Compound	Space group	Case	Theory	Magnetic moment per atom [μ_B/atom]
MnAgZnIn	P4mm, no. 99	-2.25% [110] uniaxial strain	AM05	0.72